compound  symmetry  system  functional  remark  result
Sc2ZrN3  I4/mmm  -  r²SCAN  -  volume 12 Å³/atom
Ca2P2O7  C2/m  -  AM05  without LO-TO splitting  maximum zone-center phonon frequency (no LO-TO splitting) 1070 cm⁻¹
Ti4AgZn  P4/mmm  -  LDA  doubtful: it includes the strain energy of another functional's geometry  formation energy from the elements -0.1 eV atom⁻¹
ordered Ga0.5Al0.5N  P4/nmm  under +1.5% shear between [110] and [001]  PET-MAD-S 1.6 (machine-learned potential)  -  strain energy per atom 1.603 meV/atom; τ 3.855 GPa
YInGaAlSb4  Pm  -  r²SCAN+D3(BJ)  -  calculated energy band gap 0.6 eV
CaAgCu4  F-43m  -  r²SCAN  -  electrical resistivity at 300 K 10 μΩ-cm
ordered Sn0.125Ge0.25Si0.625  P3m1  -  MS1  -  volume 22 Å³/atom
ordered K2Se0.5S2.5  Cm  -  r²SCAN+D4  doubtful: it includes the strain energy of another functional's geometry  formation energy from the elements -1.0 eV atom⁻¹
RhPtGe  F-43m  -  PET-OMat-S (machine-learned potential)  -  compression modulus 176 GPa
KAg2PTe4  I-42m  -  PBEsol  -  volume 31 Å³/atom
KRb3Tl2I6  C2  -  LDA  doubtful  reciprocal of the direction-averaged inverse hole effective mass 0.818 mₑ
Ga2AlP2Sb  I-4m2  -  PBEsol  -  reciprocal of the direction-averaged inverse hole effective mass 0.163 mₑ; modulus of rigidity (Hill average) 40.96 GPa; Young's modulus (Voigt–Reuss–Hill average) 103.3 GPa; C11 137.7 GPa; C12 28.47 GPa
Mg2SiGeAs4  I-4  -  MACE-MPA-0 (machine-learned potential)  -  C44 33.91 GPa; νH 0.338; isotropic aggregate VP 4.900 km s⁻¹; transverse wave speed cT in a polycrystalline solid 2.426 km s⁻¹; θD from elastic constants 278.1 K
Sr6SiGeO2  Imm2  at 0.5 GPa  revPBE0  -  volume 26 Å³/atom
La3AlO  Pm-3m  -  PBEsol+D3(BJ)  -  average DOS within approximately ±0.2 eV of the Fermi level 0.611 states/eV per atom
BaSr2Tl3S3Cl3  Cm  +2% (001) biaxial strain  PBEsol  -  volume 31 Å³/atom